First-principles data

compound  space group  functional  largest lasting moment of a d shell in the paramagnet [μB]  largest instantaneous moment of a d shell [μB]  mass enhancement of the quasiparticles
Cu2Ni5Ru  P-6m2  PBEsol+DMFT  0.366  1.547  2.278